formula  symmetry  case  functional  remark  electron affinity [eV]
(010) Bi5Sb7 surface  No. 8  6.6 Å thin film  BEEF-vdW  -  4.49
(100) zircon-type ytterbium vanadate surface  -  10.5 Å thin film  SOGGA  4f levels left out  4.64
(010) FrZnI3 surface  No. 36  14.7 Å thin film  HSE  -  2.51
HfZr2TiS8  No. 3  2D sheet, 2L  rev-vdW-DF2  -  5.73
(001) Rb2PdH2 surface  No. 139  12.7 Å thin film  HSE  doubtful  0.51
AgZn2GaS4  I-42m  (100) surface, 8.2 Å film  GGA-PBEsol  -  4.58
(11-20) InBP2 surface  No. 156  5.4 Å thin film  PBEsol+D3  -  4.58
(010) SnGeSeTe surface  No. 160  8.3 Å thin film  LDA  -  4.33
(110) Hg2SSe surface  No. 122  6.4 Å thin film  r²SCAN  -  4.60
NpBr3  P63/m  (0001) surface, 4.4 Å film  r²SCAN  -  3.72
BiSO3F  P21/m  (010) surface, 3.5 Å film  r²SCAN  -  3.88
(100) MgZnSe2 surface  No. 31  6.1 Å thin film  LDA  -  3.88